SiMe3(NMe2) adsorbed on fluorinated α-Al2O3(0001), with 15.3 bridging F per nm², associative (non-dissociative) adsorption at 0.73 nm⁻² | HSE06-D3//r²SCAN+rVV10 (remark: not checked against measurements) | E_slab+ads − E_slab − E_ads,free -0.58 eV